Simulation summary

| crystal | case | method | remark | result |
|---|---|---|---|---|
| an O vacancy near the interface of nitrided SiO2 on 4H-SiC(11-20) | 2.0 Å into the amorphous SiO2 from interface 1, at a site bonded to 2 Si | hybrid DFT (HSE06) | one site in one model; one charge is only metastable; this method missed its lab check; includes rebonding | E_opt(+1 → 0) above E_V of 4H-SiC 3.50 eV; Franck-Condon relaxation energy in charge state 0 after the vertical transition from +1 4.34 eV; ΔQ between the relaxed geometries of charge states +1 and 0 12.8 amu^½ Å |
| As at the coincidence-site interface joining Mo(001) to TiN(001) | interfacial solute density of one atom per 0.79 nm², 8:9 surface cells in coincidence at 45°, TiN side strained by -0.7% and -0.7% | RPBE | not checked against measurements; an idealized interface, with no sites tried inside the TiN | impurity segregation energy from substitutional solution in bulk molybdenum, energetically most favourable site (negative if bound) -1.97 eV |
| Si₃H₈* dissociation into SiH₃SiH₂* + SiH₃* on the silicon-terminated (210) surface of HfSi (b < c < a setting) | - | r²SCAN+rVV10//rev-vdW-DF2 | the same calculation in rev-vdW-DF2 missed its lab check | energy of the activated complex relative to the reactant in the gas phase -2.55 eV |
| the reaction Al(CH3)3* + WO2Cl2* → Al(CH3)3Cl* + WO2Cl* on W(110) | - | r²SCAN+rVV10//rev-vdW-DF2 | the same calculation in rev-vdW-DF2 missed its lab check; a pose with a barely broken bond is lower; close to its periodic image, so may depend on the cell's size; only an estimate, as no saddle converged; further bonds break past the saddle | activation energy E_a (reference: reactants adsorbed separately) 1.90 eV |
| InGaZnO₄ (amorphous, surface OH: 6.9 nm⁻²) | loss peak (mostly the O-H stretch of OH bonded to two Zn) in the infrared difference spectrum (after less before, reacting groups only, field normal to the surface, 20 cm-1 line width) of the step O-H* + O-ZnEt* → (O)2Zn* + C2H6 (earlier: ZnEt2 binds at O-H and loses Et as C2H6), A_cell = 1.2 nm² | r²SCAN+rVV10 | such values missed their lab check in r2SCAN+rVV10; one small patch, and a learned potential made the glass; the product may have lower forms | harmonic vibrational wavenumber ν̃ 3759 1/cm |
| amorphous Ga-Zn oxide (Ga:Zn = 1:1) | H atom (neighbours Zn at 1.66 Å (which has 4 O), Ga at 1.76 Å (4 O); nearest O at 2.41 and 2.41 Å) at interstitial H (charge -1; as H on metal; nearest metals Zn at 1.7 Å, Ga at 1.8 Å, Zn at 2.6 Å, Ga at 2.7 Å and Zn at 2.7 Å) | DFT (r2SCAN) | such values missed their lab check, which had only other elements; a learned potential made the glass; usually not the lowest form at this charge; the sign means little, as η is near 1 | ²H quadrupole coupling constant C_Q 0.044 MHz; EFG tensor asymmetry 0.95 |
| (101) surface of α-cristobalite SiO₂ with 4.9 Q³ silanols/nm² | band of the O-H stretch of hydrogen-bonded OH bonded to Si (the highest in wavenumber of 3 such; one mode per cell) at the reacting site after the step O-SiMe3* + Sn(NMe2)4 → O-Sn(NMe2)3* + SiMe3(NMe2) (earlier: SiMe3(NMe2) binds at O-H and loses NMe2 as HNMe2), A_cell = 1.6 nm² | rev-vdW-DF2 | not checked against measurements; the product may have lower forms | absolute IR intensity A per cell (E-field perpendicular to the surface) 16 km/mol |
| bare wurtzite ZnO(10-10) | reaction H2O → OH* + H* (dissociative adsorption), lateral cell size 1.34 nm² | transition-state theory on r²SCAN+rVV10 | this method missed its lab check on barriers; a higher saddle may lie on the way; a lower path may exist | base-10 logarithm of the forward reaction rate constant (s⁻¹) from the adsorbed complex at 100 °C 6.5; base-10 logarithm of the forward reaction rate constant (s⁻¹) from the adsorbed complex at 200 °C 8.0; base-10 logarithm of the forward reaction rate constant (s⁻¹) from the adsorbed complex at 300 °C 8.9; base-10 logarithm of the forward reaction rate constant (s⁻¹) from the adsorbed complex at 400 °C 9.6 |